[revPBE] Ge2SSe (space group R-3m): formation enthalpy = -0.22 eV atom⁻¹
[DFT (PBE)] Ti₃VO₈ (space group C222), -1% uniaxial strain along [100]: magnetic moment per atom = 0.08 μB per atom
[hybrid DFT (HSE06)] InSi₂SbO₈ (space group I-4m2): calculated band gap = 2.89 eV
[DFT (LDA)] ScInO₃ (space group P6₃/mmc): formation enthalpy = -2.73 eV atom⁻¹